First-principles data

GGA-PBEsol gives NbTaAsP [Cm] a ΔH_mix relative to TaNbP2 (Cm) and TaNbAs2 (Cm) of 8.278 meV/atom.